First-principles data

| Formula | Space group | System | Theory | Remark | Result |
|---|---|---|---|---|---|
| conversion of adsorbed Ti(NH)I2 to adsorbed Ti(HI)NI on the N/Ti-terminated TiN(100) surface | - | - | harmonic transition-state theory on rev-vdW-DF2 | this method missed its lab check on barriers | log10 of the forward rate constant in s⁻¹ (200 °C) -15.4; log10 of the forward rate constant in s⁻¹ (300 °C) -10.4; log10 of the forward rate constant in s⁻¹ (400 °C) -6.8; log10 of the backward rate constant in s⁻¹ (300 °C) 10.9 |
| Al3Sc | Pm-3m | free-standing 1.18 nm thick (111) film, 5 atomic layers, with 3.5 F atoms/nm² adsorbed in an ordered layer on the top face | PBEsol on rescaled r²SCAN geometries | not checked against measurements | adsorption energy per F atom (against ½ F2, negative if bound, without zero-point energy) -4.39 eV |